First-principles data

Compound & Symmetry & System & Functional & Net spin on the atom (in its Voronoi cell) [electrons] \\
\hline
diamond cubic elemental silicon & - & C(Si)–V(Si) pair, charge -1, spin 1/2, about Cs symmetry, nucleus: Si with 4 Si at 2.34 to 2.38 Å, 5.91 Å from the atom with the most spin, mean of 2 alike & DD-PBE0 on HSE06 geometries & 0.025 \\
monoclinic hafnium(IV) oxide & P2₁/c, no. 14 & Ru(Hf), charge +2, spin 1, about C1 symmetry, nucleus: Ru with 7 O at 1.85 to 2.13 Å, part of the defect and with the most spin & DD-PBE0 on HSE06 geometries & 1.359 \\
4H-SiC & P63mc & vacancy of Si next to interstitial F, 4H polytype, charge -1, spin 1, on the hexagonal site of Si, about Cs symmetry, nucleus: Si with 4 C at 1.82 to 1.90 Å, 1.82 Å from the atom with the most spin & PBEsol on HSE06 geometries & 0.012 \\
α-quartz SiO2 & P3221 & N on O's site next to Sn on Si's site, charge 0, spin 1/2, about C1 symmetry, nucleus: Si with 3 O at 1.60 to 1.62 Å and 1 N at 1.71 Å, 1.71 Å from the atom with the most spin & PBEsol on HSE06 geometries & 0.007 \\